First-principles data

When the (10-10) surface of Al3AsSb2 (space group P63mc) (3.7 Å film) is calculated with HSE06, the surface energy γ is 0.49 J/m2. We ran LDA on the (111) surface of Fe (space group Fm-3m) (9.8 Å film) (remark: doubtful: it includes the strain energy of another functional's geometry) and found that its surface energy γ is 3.37 J/m2. Experimentally, Fe (δ, Im-3m) has a mean surface energy of 2.08 J/m² (polycrystal).